Crystal	Case	Theory	Remark	Result
OH/H-terminated Si(100)-(2×1) (one of each per dimer, all OH on the same side of the dimer row)	reaction O-H* + Ru(dmbd)(CO)3 → O-Ru(CO)3(dmbd·H)* (Ru(dmbd)(CO)3 = tricarbonyl(2,3-dimethylbutadiene)ruthenium), simulation cell cross-section 1.18 nm²	r2SCAN+rVV10	-	interatomic distance across the newly formed H–C bond in the relaxed product 1.09 Å; interatomic distance across the newly formed Ru–O bond in the relaxed product 2.08 Å
methylated amorphous SiO2 (a model of SiOCH), with 2.8 Si-CH3 and 1.4 OH per nm²	reaction O-H* + Ir(MeCp)(chd) → O-Ir(MeCp)(chd·H)* (Ir(MeCp)(chd) = (1,3-cyclohexadiene)(methylcyclopentadienyl)iridium), 1.45 nm² cell	r2SCAN+rVV10	one patch of a glass that a learned potential made; the slab may have a lower form	interatomic distance across the newly formed H–C bond in the relaxed product 1.09 Å; interatomic distance across the newly formed Ir–O bond in the relaxed product 2.06 Å